DFT results

NiGa4 (No. 229) by r2SCAN → volume per atom 16.9 Å^3/atom
Nb2CrMn3 (R-3m) by r2SCAN → CIE L* 81, a* value 1, CIE 1976 b* coordinate 0.00, metric chroma C*ab 1
Y4Bi2S9 (P-3c1) by r²SCAN + spin-orbit coupling → Eg (r2SCAN+SOC) 1.80 eV
FeCo6Ga5 (No. 65) by r2SCAN → density of electronic states at εF 0.31 per eV per atom
BaFeC (P4/nmm) by r²SCAN+rVV10 → magnetic moment per atom 0.00 μB per atom
Y3NS2 (No. 71) by r2SCAN → interband imaginary permittivity ε″ at 3 eV 1.6, interband imaginary permittivity ε″ at 5 eV 4.8
Ba2Au4Sn3Sb (P-4m2) by r2SCAN → volume-normalised absorption cross-section of a small spherical particle in water over 400–700 nm 20 μm²/μm³, volume-normalised absorption cross-section of a small spherical particle in water over 700–1350 nm 6.9 μm²/μm³
Li4O(CO3) (No. 8) by r2SCAN → computed bandgap energy 5.04 eV